{"compound": "Pb4CdSTe4", "space_group": "R-3m", "system": "+0.8% biaxial strain in the (0001) plane", "method": "LDA", "theoretical band gap [eV]": 0.43}
{"compound": "tetragonal BaSn₂S₃", "space_group": "I4/mmm", "method": "AM05", "theoretical band gap [eV]": 0.43}
{"compound": "rhombohedral BaPdH₆", "space_group": "R-3m", "system": "keeping the SrPdH₆ lattice", "method": "DD-r²SCANH", "theoretical band gap [eV]": 3.36}
{"compound": "monoclinic AuPS₂", "space_group": "Pm", "system": "+2% (100) biaxial strain", "method": "vdW-DF2", "theoretical band gap [eV]": 0.41}
{"compound": "hexagonal LaRu", "space_group": "P6₃/mmc", "method": "r2SCAN", "theoretical band gap [eV]": 0.00}
{"compound": "Tl2NaIrF6", "space_group": "Fm-3m", "system": "on the lattice of K2NaIrF6", "method": "DD-r²SCANH", "theoretical band gap [eV]": 5.56}
{"compound": "Au2Cu3In", "space_group": "P-62m", "method": "PBEsol", "theoretical band gap [eV]": 0.00}
{"compound": "TiAlC2", "space_group": "P4/mmm", "system": "on the lattice of HfAlC2", "method": "PBEsol", "theoretical band gap [eV]": 0.00}
{"compound": "L21 TaCo₂Al", "method": "PBEsol+SOC", "theoretical band gap [eV]": 0.00}
{"compound": "monoclinic ordered Zr₀.₅Ti₀.₅Te₂", "space_group": "P2/m", "system": "uniaxially strained by -3% along [001], zero transverse strain", "method": "LDA", "theoretical band gap [eV]": 0.00}
{"compound": "tetragonal ordered Sc₀.₆₂₅Ga₀.₃₇₅N", "space_group": "P4mm", "method": "LDA", "theoretical band gap [eV]": 0.28}
{"compound": "Sc2AuCu", "space_group": "Fm-3m", "method": "HSE06", "theoretical band gap [eV]": 0.00}
{"compound": "orthorhombic BaSi₂", "space_group": "Pnma", "system": "+0.5% uniaxial strain parallel to [001]", "method": "HSE06", "theoretical band gap [eV]": 1.37, "measured": "unstrained BaSi2 (orthorhombic, BaSi2 type, Pnma): band gap 1.3 eV (300 K, indirect; one of two listed values)"}
{"compound": "monoclinic GaBrI₂", "space_group": "C2/m", "system": "at 4.5 GPa", "method": "LDA", "theoretical band gap [eV]": 1.72}
{"compound": "orthorhombic ordered In₀.₅Ga₀.₅Sb", "space_group": "Pmc2₁", "method": "HSEsol", "theoretical band gap [eV]": 0.31, "measured": "In0.5Ga0.5Sb (alloy, F-43m): band gap 0.43 eV"}
{"compound": "monoclinic Li₃AsSe₃S", "space_group": "Cm", "method": "HSE06", "theoretical band gap [eV]": 2.56}
{"compound": "Hg2CuTi-type Ti₂CoSi", "method": "HSE06", "remark": "doubtful", "theoretical band gap [eV]": 0.76}
{"compound": "cubic IrRhZnAl", "space_group": "F-43m", "system": "-2.4% (110) biaxial strain", "method": "HSEsol+SOC", "theoretical band gap [eV]": 0.00}
{"compound": "hexagonal Ti₂SeO", "space_group": "P-62m", "method": "HSE06", "theoretical band gap [eV]": 0.00}
{"compound": "tetragonal Mn₄Fe", "space_group": "I4/m", "system": "at 6 GPa", "method": "PBEsol+DMFT", "theoretical band gap [eV]": 0.00}
{"compound": "tetragonal CaZrCu₂", "space_group": "P4/mmm", "system": "keeping the CaZrIr₂ lattice", "method": "r²SCAN+rVV10", "theoretical band gap [eV]": 0.00}
{"compound": "ScInAl2N4", "space_group": "P-4m2", "system": "at 5 GPa", "method": "HSE06", "theoretical band gap [eV]": 3.22}
{"compound": "KAgCl2", "space_group": "R-3m", "method": "r2SCAN", "theoretical band gap [eV]": 3.91}
{"compound": "Heusler NbCo₂Al", "space_group": "Fm-3m", "system": "sheared by +3% between the [001] and [110] axes", "method": "LDA", "theoretical band gap [eV]": 0.00}